Computed values

rhombohedral Ca3BiP (space group R-3c)
functional: r2SCAN+rVV10
Bi NQCC (absolute value): 153 MHz
highest nuclear quadrupole resonance frequency of bismuth: 25.5 MHz
principal component of the electric field gradient at the phosphorus site: -0.42 ×10²¹ V/m²
asymmetry parameter η of the P EFG tensor: 0.00

triclinic C12H20CoN2O12 (space group P-1)
functional: r2SCAN+U+rVV10
Co NQCC (absolute value): 103 MHz
highest nuclear quadrupole resonance frequency of cobalt: 21.4 MHz

Ba2CuAu6Si (space group R-3m)
functional: r2SCAN
Cu NQCC (absolute value): 15.8 MHz
highest nuclear quadrupole resonance frequency of copper: 7.90 MHz
principal component of the electric field gradient at the silicon site: 1.56 ×10²¹ V/m²
asymmetry parameter η of the Si EFG tensor: 0.02

Ca2NiCoN2 (space group Pmmm)
functional: r2SCAN
Ni NQCC (absolute value): 9.65 MHz
highest nuclear quadrupole resonance frequency of nickel: 4.83 MHz
principal component of the electric field gradient at the cobalt site: 1.18 ×10²¹ V/m²
asymmetry parameter η of the Co EFG tensor: 0.76
Co NQCC (absolute value): 11.9 MHz
highest nuclear quadrupole resonance frequency of cobalt: 2.40 MHz